DFT results

Task: estimate the PET-OMat-S (machine-learned potential) result for CoNiPd₄ (space group #38).
Answer: formation energy 0.05 eV per atom

Task: estimate the DFT (r2SCAN) result for PdSe₂ (space group #58).
Answer: density of states within about 0.2 eV of the Fermi level 0.541 states/eV per atom

Q: What does DFT (r2SCAN) give for Ag₃TlZrS₄ (space group #215)?
A: The formation energy is -0.71 eV per atom.

Q: What does hybrid DFT (HSE06) give for 2H-WSe₂ (space group #194) ([112̄0], [11̄00] shear strain component = +2.25%)?
A: The calculated smallest direct gap is 1.928 eV.
In the lab, unstrained WSe2 (2H, P63/mmc) shows a smallest direct gap of 1.73 eV.

Task: estimate the hybrid DFT (HSE06) result for Y₃Ni₄As₄ (space group #71).
Answer: calculated band gap 0.00 eV

Q: What does PET-OMat-S (machine-learned potential) give for MnCoAl (space group I4mm) (remark: doubtful: it relaxed to a cell whose proportions differ from the given one's by over 8%)?
A: The lowest optical phonon at the zone centre (negative if imaginary) is 228.2 cm⁻¹.

Q: What does DFT-PBEsol give for HfTa₄MoSi₄ (space group #83)?
A: The density of states within about 0.2 eV of the Fermi level is 0.588 states/eV per atom.

Q: What does DFT-PBEsol give for Mn3Co4Pt3 (space group P3m1) (remark: doubtful: the run may have ended in a false, metastable or unconverged electronic or spin state)?
A: The density is 13.61 g/cm³, the mean distance to the nearest neighbour is 2.470 Å, the lattice constant a is 2.602 Å, the lattice constant c is 20.50 Å and the mean distance from the Mn site to its 12 nearest neighbours is 2.524 Å.

Task: estimate the PET-OMAD-S (machine-learned potential) result for RhAuCu₄ (space group #47) (+3% isotropic strain within the (001) plane).
Answer: energy relative to the unstrained cell 12.68 meV/atom and mean in-plane stress, positive in tension 5.267 GPa

Q: What does DFT (r2SCAN) give for Ta₂Nb₉ (space group #12) (+4.5% [001] uniaxial strain, lateral dimensions fixed)?
A: The density of states within about 0.4 eV of the Fermi level is 1.428 states/eV per atom, the energy relative to the unstrained cell is 22.80 meV/atom and the uniaxial stress, positive in tension is 8.790 GPa.

Q: What does vdW-DF-cx give for Rh₇Au₂ (space group #162)?
A: The density of states within about 0.2 eV of the Fermi level is 1.696 states/eV per atom.

Q: What does MACE-MPA-0 (machine-learned potential) give for GdYIn₂Al₄ (space group #123)?
A: The bulk modulus is 63 GPa.